Calculated properties

[PBE+D3] (110)-oriented zincblende indium(III) phosphide surface, film thickness 6.3 Å: ionization energy = 5.22 eV; vs measured: ionisation energy = 5.69 eV ((110) face, photothreshold)
[PBE0@PBE] M'-YTaO4 (P2/c), (010) surface, 16.3 Å film: ionization energy = 9.23 eV
[LAK] (010)-oriented HZO surface (Pmmn), film thickness 7.1 Å: ionization energy = 6.16 eV
[r2SCAN+rVV10] (010)-oriented Ga5AsSb4 surface (Cm), film thickness 8.5 Å: ionization energy = 4.82 eV
[revPBE] MgCdS2 (R-3m), (11-20) surface, 15.2 Å film: ionization energy = 5.02 eV
[PBE+D3(BJ)] Ga2SeS (P-3m1), sheet, 2 layers: ionization energy = 5.61 eV
[PBE+D3(BJ)] red mercury(II) iodide, two-dimensional (2D) nanosheet, 2-layer stack: ionization energy = 5.97 eV
[r2SCAN+D4] Ga3NAs2 (Imm2), (100) surface, 7.5 Å film: ionization energy = 5.47 eV